DFT results

We ran HSE06 hybrid DFT on an O vacancy with added F near the interface of amorphous La2O3 on amorphous SiO2 (3.1 Å into the amorphous La2O3 from interface 1) (remark: one site in one model; the glass itself may hold the carrier; this method missed its lab check) and found that its +1/0 CTL referenced to the VBM of amorphous La$_2$O$_3$ is 4.14 eV.